formula & symmetry & system & method & remark & result \\
\hline
α-silicon nitride & P31c & Se substitutional on N, on the 6c site with 3 Si neighbours at a mean 1.73 Å & r2SCAN with HSE06 band edges & the host's gap may be too narrow; this method missed its lab check & (−/+) transition level above the valence band 4.25 eV; (−/+) transition level below the conduction band 1.88 eV \\
wurtzite aluminum nitride & P6$_3$mc & N vacancy defect, net spin 1 μB at charge 0 and 0 μB at charge -1 & HSE06 & the spin is unsure & acceptor ionization energy (−/0) 4.76 eV; (−/0) acceptor level below the conduction band 0.83 eV \\
anatase titanium dioxide & - & B substitutional on O & r2SCAN with HSE06 band edges + a hydrogenic model with r2SCAN's band mass & the host's gap is unsure & (0/+) donor level above the valence band 3.63 eV; donor ionization energy (0/+) 0.00 eV \\
monoclinic gallium oxide & - & complex formed by a Li substitutional on Ga and a Li substitutional on Ga, in its lowest form at each charge & r²SCAN & not checked against measurements & acceptor ionization energy (−/0) 0.88 eV; pressure derivative of the (0/-1) level position above the valence-band maximum -8 meV/GPa; d[E$_C$ − ε(0/-1)]/dP 53 meV/GPa \\